Computed values

Compound, Symmetry, System, Theory, Remark, Smallest-magnitude principal value of the ¹⁷⁷Hf hyperfine tensor [MHz], ¹⁷⁷Hf A-tensor eigenvalue of intermediate magnitude [MHz], ¹⁷⁷Hf principal hyperfine coupling constant (largest in magnitude) [MHz]
HfO2, Pca21, "Y on Hf's site next to Y on Hf's site, charge -1, spin 1/2, about C1 symmetry, nucleus: Hf with 7 O at 2.05 to 2.21 Å, 2.15 Å from the atom with the most spin", hybrid DFT (HSE06), this charge is never the stable one; the electron may be partly the host's own; the isotropic part lacks core polarization, -19.4, -20.9, -22.1